Computed values

Compound; System; Theory; Remark; Length of the breaking Co-N bond in the transition state [Å]; net Bader charge of the adsorbate at the transition state [e]; ΔZPE‡ (forward) [eV]
Co(CO)3(NO)* → Co(CO)3* + NO* on N-precovered, Si-terminated CoSi2(111) (5.4 N/nm²); 1.12 nm² cell; rev-vdW-DF2; "the layer has a lower arrangement that the search missed; the barrier may be too high, as the path starts above the reactants' lowest state; the saddle has no imaginary mode on a rigid slab; the surface itself rearranges; the layer rearranges into a higher form than its reference, and a lower one may exist; may include a further rebuilding of the surface; the layer is metastable"; 2.50; -2.15; -0.03